Simulation summary

With r²SCAN, from the optical spectrum, we obtain for HfBe2 (space group P6/mmm) a free-carrier plasma energy of 5.55 eV. With G0W0 from r²SCAN, we obtain for filled skutterudite KCo4Sb12 a G0W0 electron lifetime at 2 eV of 8.9 fs, a G0W0 electron inelastic mean free path at 2 eV of 3.6 nm, a G0W0 electron inelastic mean free path at 5 eV of 1.3 nm, a hot-hole lifetime at 2 eV (G0W0) of 9.7 fs and a G0W0 hole inelastic mean free path at 2 eV of 1.4 nm. Calculations on orthorhombic Li2Cd5O5 (015) (space group Amm2, No. 38) with DFT (r2SCAN) yield a surface formation energy of 0.87 J/m². Calculations on tetragonal AgIn3P2Te2 (space group P-4m2, No. 115) (temperature: 300) with Boltzmann equation in the hybrid HSE06 yield a mean phonon thermal conductivity at 300 K from Boltzmann transport with the HSE06 hybrid functional of 2.96 W/m-K, a HSE06-BTE phonon thermal conductivity at 300 K, minimised over all directions of 1.61 W/m-K, a lattice thermal conductivity anisotropy ratio κ_max/κ_min at 300 K (BTE, HSE06) of 2.26, an average phonon linewidth-to-frequency ratio at 300 K from the Boltzmann transport equation with HSE06 of 1.84 % and a proportion of lattice thermal conductivity due to interband phonon tunnelling at 300 K (Boltzmann transport, HSE06) of 2.14 %. Calculations on orthorhombic Ba3ZnIn (space group Pmc21, No. 26) with DFT (r2SCAN) yield a formation energy per atom of -0.28 eV/atom. With r²SCAN+rVV10, we obtain for the (211) surface of La3YO (space group Pm-3m) a surface formation energy of 1.13 J/m². Calculations on orthorhombic Ti3Zn2Al2 (170) (space group Cmmm, No. 65) with DFT (r2SCAN) yield an E_vac − E_F of 4.43 eV. With DFT (r2SCAN), we obtain for hexagonal HfCrB4 (space group P6/mmm, No. 191) a theoretical energy gap of 0.00 eV. Calculations on triclinic Al2Si4O10(O2) (space group P-1, No. 2) with r²SCAN+rVV10 yield a mass per unit volume of 2.77 g cm⁻³, a decomposition energy (negative if stable) of 82 meV/atom and a cohesive energy (E_coh) of 6.29 eV/atom. With Boltzmann equation in the hybrid HSE06, with Bi's mass set to 70, we obtain for BiGa2S4 (space group P4/nnc) (temperature: 300, mass of: Bi, mass: 70.0) an orientationally averaged κ_ph at T = 300 K from the BTE with HSE06 force constants and an artificial mass for one element of 4.71 W/m-K, a κ_L along the highest-κ_L direction with one element's mass modified (BTE, HSE06, 300 K) of 6.66 W/m-K, a lattice thermal conductivity along the least conductive direction at 300 K (BTE, HSE06, atomic mass of one element changed) of 3.73 W/m-K, a phonon thermal conductivity anisotropy (highest/lowest direction) at 300 K from the Boltzmann equation in HSE06, with mass substitution on one element of 1.78, a directionally averaged lattice thermal conductivity of the isotopically pure crystal at 300 K from the Boltzmann transport equation using HSE06, with an altered atomic mass for one element of 4.79 W/m-K and an average phonon linewidth-to-frequency ratio at 300 K from the HSE06 Boltzmann transport equation with the mass of one element altered of 1.65 %. With DFT (r2SCAN), we obtain for NaSc3Se4 (space group P63/mmc) a shear modulus of 30 GPa and an elastic modulus of 77 GPa. With DFT (r2SCAN), we obtain for Sc4AsSe3 (space group I4/mmm) a formation energy per atom of -1.79 eV/atom. With r²SCAN, with independent particles, we obtain for bcc elemental iron an imaginary refractive index k of the film at 193 nm of 1.61 and a Re(ñ) of the film at 193 nm of 0.81. Calculations on monoclinic Sr2P2Se6 (space group P21/c, No. 14) with strained cells' levels (r²SCAN, without spin-orbit coupling) yield a hole deformation potential Ξ_h of 0.6 eV. With DFT (r2SCAN), we obtain for rhombohedral CdIn4As4Se (space group R3m, No. 160) a V/N of 28.6 Å³ per atom. Calculations on orthorhombic Cu2CdSnTe2S2 (space group Fmm2, No. 42) with hybrid DFT (HSE06) yield an aa component of the lattice thermal conductivity tensor at 300 K (phonon Boltzmann equation, DFT-HSE06) of 3.71 W/m-K, a lattice thermal conductivity along the b axis at 300 K from the Boltzmann transport equation with HSE06 of 3.37 W/m-K, a phonon thermal conductivity along c at 300 K from Boltzmann transport calculations with the HSE06 hybrid functional of 2.80 W/m-K, a phonon mean free path at 50% cumulative lattice thermal conductivity at 300 K (BTE, HSE06) of 118.2 nm, an average lattice thermal conductivity without isotope scattering at 300 K from the Boltzmann transport equation using HSE06 of 3.32 W/m-K and a 4ph share of the total scattering rate of heat-carrying phonons at 300 K (HSE06 phonon BTE) of 15.6 %.